- rhombohedral Li6AuIn (No. 166): r2SCAN+rVV10 elongation of the equilibrium shape 1.08, flatness of the equilibrium shape 1, mean surface energy of the equilibrium shape 0.684 J/m², formation energy of a 5 nm particle -0.213 eV per atom, sphericity of the equilibrium shape 0.95
- orthorhombic Cs2Au3Bi5 (No. 72): r2SCAN+rVV10 net moment 0.00 μB/atom
- orthorhombic HfNb2C2 (No. 71), (010) slab: r2SCAN meta-GGA surface energy 2.18 J/m2
- Ba8Sr7MgTi16O48 (I4/mmm): r2SCANh theoretical band gap 3.08 eV
- ZnIn2SnSb4 (I-42m), (112) surface: r2SCAN+rVV10 (remark: may be polar) surface energy 0.70 J/m2
- rhombohedral AgIrF6 (No. 148): r2SCAN meta-GGA net moment 0.00 μB/atom
- NaAuGa3 (I4mm): r2SCAN+rVV10 bulk modulus 60 GPa
- tetragonal V2Pt3 (No. 139): r2SCAN meta-GGA shear modulus 115 GPa, Young's modulus 295 GPa
- triclinic Zr7Ta8WC16 (No. 2): r2SCAN meta-GGA theoretical band gap 0.00 eV
- TaNbSe (P4/nmm): r2SCAN+D4 shear modulus 49 GPa, Young's modulus 121 GPa
- cubic Ta31Bi (No. 225), non-spin-polarized: r2SCAN meta-GGA volume 18.2 Å³/atom
- Mg2CdZn2Te5 (C2): HSE06 hybrid DFT theoretical least direct gap 2.53 eV